Computed values

We ran r2SCAN on ZnAl2Se4 (P-42c) and found that its formation energy per atom is -0.9 eV atom⁻¹. We ran r2SCAN on FeCoSi2 (P21) and found that its stabilisation energy of spiral magnetic order with respect to the lowest-energy collinear order is 0.0 meV per magnetic atom, its angular deviation δθ from collinearity for the nearest twisted spin pair in the magnetic spiral is 0.00 ° and its magnitude of the spin-spiral wave vector q is 0 ° per nm. We ran r2SCAN on Mn5AgGe4 (P21/m) and found that its maximum local magnetic moment is 3.73 μB, its magnetic polarization J is 1.27 T, its spin polarization ratio at the Fermi energy (absolute value) is 13 % and its magnetic energy difference ΔE = E_other − EFM (lowest-energy other order) is 4 meV per magnetic atom. When Co₂ZnSi (P4/mmm, #123) is calculated with r2SCAN, the shear modulus of elasticity is 99 GPa and the elastic modulus (E) is 254 GPa. We ran r2SCAN on the (02-21) surface of TiNb2O6 (P321) and found that its surface formation energy is 1.1 J/m^2. We ran r2SCAN on Ni₃Pd₆Sb (C2/m, #12) and found that its formation energy per atom is -0.1 eV atom⁻¹. When Ca₂MgBe₆Al₃P₉ (P6₃, #173) is calculated with r2SCAN, the net magnetization is 0.0 μB per atom. We ran r2SCAN on SrCa₄Si₂ (C2/c, #15) (remark: the magnetic order is undecided) and found that its net magnetization is 0.3 μB per atom. When FeInHf₂O₆ (P2₁/c, #14) is calculated with r2SCAN+U, the atomic volume is 13 Å3/atom. When Zr3N4 (Pnma) is calculated with r2SCAN, the calculated density is 6.62 g/cc and the cohesive energy is 6.91 eV atom⁻¹. Experimentally, Zr3N4 (phase not stated) has a density of 5.9 g/cm³. When Ni₉Rh₄In₃ (P4̄3m, #215) is calculated with r2SCAN, the calculated density is 10.06 g/cc, the energy above the convex hull of competing phases is 176 meV atom⁻¹, the cohesive energy is 4.44 eV atom⁻¹ and the density of states at the Fermi level is 0.48 per eV per atom. We ran r2SCAN+rVV10 on MoMnRh₆(101̄1) surface (P6̄m2, #187) and found that its surface formation energy is 3.0 J/m^2. When Cu₄MgO₃ (P2, #3) is calculated with r2SCAN, the atomic volume is 13 Å3/atom. We ran HSE06+D3 on Cu₃SF (Pbcm, #57) and found that its theoretical VBM–CBM gap is 1.4 eV. We ran r2SCAN on FeNi₂(010) surface (Immm, #71) and found that its surface formation energy is 2.6 J/m^2. When V₃MnFe₂C (Fd3̄m, #227) is calculated with PBEsol, the ρ(300 K) is 163 μΩ·cm.